Calculated properties

Compound & Space group & System & Method & Remark & Result & experimental value \\
\hline
Na1 Nb1 O3 & No. 99 & +3.6% shear, axes [001] and [110] & r2SCAN & doubtful & direction-averaged hole mass m_h (harmonic mean) 1.579 m_0 & - \\
GdVO4 & I41/amd & - & PBEsol & doubtful & direction-averaged hole mass m_h (harmonic mean) 5.370 m_0 & - \\
Cd2 Cs1 Li2 Rb1 Te4 & No. 21 & - & PBEsol & - & direction-averaged hole mass m_h (harmonic mean) 0.395 m_0; G_VRH 11.67 GPa; aggregate Young's modulus Y (VRH) 29.40 GPa; Poisson's ratio from the Hill-averaged bulk and shear moduli 0.260; longitudinal acoustic velocity (polycrystalline average) 2.674 km s⁻¹ & - \\
Ag3 As2 Cs3 & No. 166 & - & PBEsol & - & direction-averaged hole mass m_h (harmonic mean) 0.932 m_0 & - \\
KAgC2N2 & R-3m & - & TASK & - & direction-averaged hole mass m_h (harmonic mean) 3.643 m_0 & - \\
Ag3 Br5 K2 & No. 12 & - & r2SCAN & doubtful & direction-averaged hole mass m_h (harmonic mean) 1.818 m_0 & - \\
O1 Zn1 & No. 156 & uniaxial strain ε = +2.4% along [112̄0] & mBJ & - & direction-averaged hole mass m_h (harmonic mean) 1.113 m_0; 50th-percentile optical transition energy 11.21 eV & unstrained O1 Zn1 (wurtzite, P63mc): hole mass 0.59 m_e (single value) \\
S3 Sn1 Sr1 & No. 63 & - & r2SCAN+SOC & - & direction-averaged hole mass m_h (harmonic mean) 0.601 m_0 & - \\